Simulation summary

Compound	Space group	Case	Method	Remark	Result
Ca2CuFeO3Se	No. 129	(1 0 0)-oriented surface, 3.8 Å film	PBEsol+DMFT	-	largest lasting magnetic moment of any d shell in the paramagnetic regime 4.710 Bohr magnetons; largest unscreened (instantaneous) d-shell local moment 4.738 Bohr magnetons
chalcopyrite ZnGeAs2	I-42d	Fe substituting for Zn, 1 in 8	PBEsol+DMFT	-	largest lasting magnetic moment of any d shell in the paramagnetic regime 3.759 Bohr magnetons; largest unscreened (instantaneous) d-shell local moment 3.826 Bohr magnetons
CrBr2	P42/mnm	(001) surface, 7.5 Å film	PBEsol+DMFT	-	largest lasting magnetic moment of any d shell in the paramagnetic regime 3.997 Bohr magnetons; largest unscreened (instantaneous) d-shell local moment 4.056 Bohr magnetons
IrCoGe2	No. 123	-	PBEsol+DMFT	-	largest lasting magnetic moment of any d shell in the paramagnetic regime 0.258 Bohr magnetons; largest unscreened (instantaneous) d-shell local moment 1.354 Bohr magnetons; quasiparticle mass enhancement factor m*/m_b 1.254
Co4Ga	I4/m	-	PBEsol+DMFT	-	largest lasting magnetic moment of any d shell in the paramagnetic regime 0.558 Bohr magnetons; largest unscreened (instantaneous) d-shell local moment 1.530 Bohr magnetons; quasiparticle mass enhancement factor m*/m_b 1.947
Hf2MnCo3	No. 194	-	PBEsol+DMFT	not the ground state	largest lasting magnetic moment of any d shell in the paramagnetic regime 1.090 Bohr magnetons; largest unscreened (instantaneous) d-shell local moment 2.295 Bohr magnetons
MnRhCoSi	No. 216	point defect Ni_Co, 1 in 8	PBEsol+DMFT	-	largest lasting magnetic moment of any d shell in the paramagnetic regime 3.619 Bohr magnetons; largest unscreened (instantaneous) d-shell local moment 3.765 Bohr magnetons
2H-SnS2	P-3m1	Pd substituting for Sn, 1 in 9	PBEsol+DMFT	-	largest lasting magnetic moment of any d shell in the paramagnetic regime 0.000 Bohr magnetons; largest unscreened (instantaneous) d-shell local moment 0.938 Bohr magnetons
L12 Pd3Sn	-	-	PBEsol+DMFT	-	largest lasting magnetic moment of any d shell in the paramagnetic regime 0.009 Bohr magnetons; largest unscreened (instantaneous) d-shell local moment 0.675 Bohr magnetons
Hf2VSnS8	No. 10	point defect Va_Hf^0, 36-atom cell	PBEsol+DMFT	-	largest lasting magnetic moment of any d shell in the paramagnetic regime 0.053 Bohr magnetons; largest unscreened (instantaneous) d-shell local moment 1.719 Bohr magnetons
ZnO	No. 216	point defect Mn_Zn, 1 in 27	PBEsol+DMFT	-	largest lasting magnetic moment of any d shell in the paramagnetic regime 4.811 Bohr magnetons; largest unscreened (instantaneous) d-shell local moment 4.830 Bohr magnetons
MgTiN2	No. 166	(11-20)-oriented surface, 4.5 Å film	PBEsol+DMFT	-	largest lasting magnetic moment of any d shell in the paramagnetic regime 0.040 Bohr magnetons; largest unscreened (instantaneous) d-shell local moment 1.366 Bohr magnetons